Simulation summary

## the reaction HCN* → CH* + N* on Mo(110)
non-spin-polarized r2SCAN+rVV10//rev-vdW-DF2 results
remark: the same calculation in rev-vdW-DF2 missed its lab check; these minima needn't be the lowest
forward barrier from the local minimum just before the transition state: 0.623 eV
reverse barrier from the local minimum just after the transition state: 1.730 eV

## reaction Al(C2H5)* + H* → Al* + C2H6* on NiAl(110)
non-spin-polarized r2SCAN+rVV10//rev-vdW-DF2 in VASP results
remark: the same calculation in rev-vdW-DF2 missed its lab check; these minima needn't be the lowest
forward barrier from the local minimum just before the transition state: 1.690 eV
reverse barrier from the local minimum just after the transition state: 0.988 eV

## AlH(CH3)2* dissociation into AlH(CH3)* and CH3* on the RuAl(100) surface
non-spin-polarized r2SCAN+rVV10//rev-vdW-DF2 results
remark: the same calculation in rev-vdW-DF2 missed its lab check; these minima needn't be the lowest
forward barrier from the local minimum just before the transition state: 0.807 eV
reverse barrier from the local minimum just after the transition state: -0.018 eV

## CH3C(CH)C(CH3)CHO(ads) → CH3C(C)C(CH3)CHO(ads) + H(ads) on the Ru(10-15) surface
non-spin-polarized r2SCAN+rVV10//rev-vdW-DF2 in VASP results
remark: the same calculation in rev-vdW-DF2 missed its lab check; these minima needn't be the lowest
forward barrier from the local minimum just before the transition state: 0.066 eV
reverse barrier from the local minimum just after the transition state: 0.795 eV

## the reaction CH3C(CH)CH2* → CH3CCH* + CH2* on Cu(111)
non-spin-polarized r2SCAN+rVV10//rev-vdW-DF2 results
remark: the same calculation in rev-vdW-DF2 missed its lab check; these minima needn't be the lowest
forward barrier from the local minimum just before the transition state: 1.516 eV
reverse barrier from the local minimum just after the transition state: 0.242 eV

## reaction Ni(dmap)* → Ni(CH3N(CH3)CH2C(CH3)O)* + H* on NiSi(111), dmap: 1-dimethylamino-2-propoxide
non-spin-polarized r2SCAN+rVV10//rev-vdW-DF2 results
remark: the same calculation in rev-vdW-DF2 missed its lab check; these minima needn't be the lowest
forward barrier from the local minimum just before the transition state: 1.313 eV
reverse barrier from the local minimum just after the transition state: 0.083 eV